zinc blende ZnTe, Si_Te | HSE06 | distance between Si and its nearest neighbor Zn in the +1 charge state: 2.40 Å | off-centre displacement of the Si atom at charge +1: 0.18 Å